{"formula": "MgZnO2", "sg": "I41/amd", "case": "-0.8% uniaxial strain along [001]", "xc": "PET-MAD-S 1.6 (machine-learned potential)", "strain-induced change in total energy [meV/atom]": 0.329, "longitudinal stress in uniaxial tension (+) or compression (−) [GPa]": -1.436}
{"formula": "BiLiOSe", "sg": "P4/nmm", "case": "under biaxial strain of -0.75% in the (001) plane", "xc": "AM05+SOC", "strain-induced change in total energy [meV/atom]": 0.952, "⟨σ_∥⟩ (tension positive) [GPa]": -1.115}
{"formula": "SiSn", "sg": "P63mc", "case": "under biaxial strain of -2% in the (0001) plane", "xc": "LDA", "strain-induced change in total energy [meV/atom]": 10.30, "⟨σ_∥⟩ (tension positive) [GPa]": -3.169}
{"formula": "CsHO", "sg": "Cmc21", "case": "+3% biaxial strain in the (001) plane", "xc": "MACE-MPA-0 (machine-learned potential)", "strain-induced change in total energy [meV/atom]": 1.947, "⟨σ_∥⟩ (tension positive) [GPa]": 0.520}
{"formula": "Zn4SSe3", "sg": "Cm", "case": "under biaxial strain of -1% in the (001) plane", "xc": "r²SCAN", "strain-induced change in total energy [meV/atom]": 1.450, "⟨σ_∥⟩ (tension positive) [GPa]": -1.070}
{"formula": "L12 Ni3Cr", "sg": "Pm-3m", "case": "uniaxial [001] strain of +2%, laterally clamped", "xc": "SevenNet-l3i5 (machine-learned potential)", "strain-induced change in total energy [meV/atom]": 3.658, "longitudinal stress in uniaxial tension (+) or compression (−) [GPa]": 5.202}
{"formula": "MgZnSe2", "sg": "R3m", "case": "-1.5% biaxial strain in the (0001) plane", "xc": "PET-OMat-S (machine-learned potential)", "strain-induced change in total energy [meV/atom]": 3.517, "⟨σ_∥⟩ (tension positive) [GPa]": -1.511}
{"formula": "Li2O", "sg": "Fm-3m", "case": "-3% biaxial strain in the (110) plane", "xc": "LDA", "strain-induced change in total energy [meV/atom]": 10.02, "⟨σ_∥⟩ (tension positive) [GPa]": -7.412}
{"formula": "In3Ru", "sg": "P42/mnm", "case": "+2% biaxial (110) strain at constant perpendicular cell length", "xc": "PET-OMAD-S+D3(BJ) (machine-learned potential)", "strain-induced change in total energy [meV/atom]": 12.05, "⟨σ_∥⟩ (tension positive) [GPa]": 4.321}
{"formula": "BiScBa2O6", "sg": "R-3", "case": "under biaxial strain of -1% in the (0001) plane", "xc": "r²SCAN", "remark": "doubtful", "strain-induced change in total energy [meV/atom]": 2.848, "⟨σ_∥⟩ (tension positive) [GPa]": -2.853}
{"formula": "GeS2", "sg": "Fdd2", "case": "+4.5% shear strain between [001] and [010]", "xc": "PET-OMAD-S (machine-learned potential)", "strain-induced change in total energy [meV/atom]": 1.030, "stress in shear [GPa]": 0.257}
{"formula": "Ca3N2", "sg": "P-3m1", "case": "under biaxial strain of +1.2% in the (10-10) plane", "xc": "SOGGA", "strain-induced change in total energy [meV/atom]": 0.671, "⟨σ_∥⟩ (tension positive) [GPa]": 0.628}
{"formula": "InGa3Te3Se", "sg": "P3m1", "case": "+0.75% biaxial strain in the (0001) plane", "xc": "r2SCAN+D3(BJ)", "strain-induced change in total energy [meV/atom]": 0.975, "⟨σ_∥⟩ (tension positive) [GPa]": 0.680}
{"formula": "CuPt-ordered AlInP2", "case": "under biaxial strain of -1% in the (0001) plane", "xc": "GGA-PBEsol", "strain-induced change in total energy [meV/atom]": 2.327, "⟨σ_∥⟩ (tension positive) [GPa]": -1.637}
{"formula": "Al3B2As5", "sg": "R3m", "case": "+1.2% biaxial strain in the (10-10) plane", "xc": "GGA-PBEsol", "strain-induced change in total energy [meV/atom]": 3.267, "⟨σ_∥⟩ (tension positive) [GPa]": 2.258}
{"formula": "Cr3Si-type PtV3", "case": "under biaxial strain of +0.8% in the (001) plane", "xc": "CHGNet 0.3.0 (machine-learned potential)", "strain-induced change in total energy [meV/atom]": 1.305, "⟨σ_∥⟩ (tension positive) [GPa]": 1.972}
{"formula": "SnO2", "sg": "Pbca", "case": "+1.5% biaxial strain in the (001) plane", "xc": "CAM-B3LYP", "strain-induced change in total energy [meV/atom]": 5.220, "⟨σ_∥⟩ (tension positive) [GPa]": 4.846}
{"formula": "RbK2TlBr4", "sg": "P2/m", "case": "+3.6% biaxial strain in the (001) plane", "xc": "GGA-PBEsol", "strain-induced change in total energy [meV/atom]": 5.110, "⟨σ_∥⟩ (tension positive) [GPa]": 0.611}
{"formula": "ZrS2", "sg": "P63mc", "case": "+1.2% uniaxial strain along [0001]", "xc": "r2SCAN+D3(BJ)", "strain-induced change in total energy [meV/atom]": 0.252, "longitudinal stress in uniaxial tension (+) or compression (−) [GPa]": 0.379}
{"formula": "AgLaOSe", "sg": "P4/nmm", "case": "uniaxially strained by -1% along [001]", "xc": "r²SCAN", "strain-induced change in total energy [meV/atom]": 0.386, "longitudinal stress in uniaxial tension (+) or compression (−) [GPa]": -0.616}
{"formula": "SrH2PbO2BrCl", "sg": "Cm", "case": "+3% uniaxial strain along [100], other dimensions held", "xc": "PET-OMat-S (machine-learned potential)", "strain-induced change in total energy [meV/atom]": 1.761, "longitudinal stress in uniaxial tension (+) or compression (−) [GPa]": 0.864}
{"formula": "KRbIn2As2O", "sg": "Cm", "case": "+2.25% shear strain between [010] and [100]", "xc": "WC", "strain-induced change in total energy [meV/atom]": 0.777, "stress in shear [GPa]": 0.406}
{"formula": "ZnCo2V", "sg": "P4/mmm", "case": "+3% shear deformation between [110] and [001]", "xc": "PET-OMat-S (machine-learned potential)", "strain-induced change in total energy [meV/atom]": 2.964, "stress in shear [GPa]": 2.663}
{"formula": "cubic BAs", "sg": "F-43m", "case": "uniaxially strained by +2% along [001]", "xc": "GFN1-xTB (tight binding)", "strain-induced change in total energy [meV/atom]": 4.035, "longitudinal stress in uniaxial tension (+) or compression (−) [GPa]": 4.986}